Calculated properties

## IrRuMn2Ti2Si2 (#115)
r2SCAN results
log moment slope with log volume: 2.12
hydrostatic bulk modulus: 250 GPa

## GdNi2Si2 (I4/mmm)
r2SCAN results
log moment slope with log volume: 0.04
hydrostatic bulk modulus: 142 GPa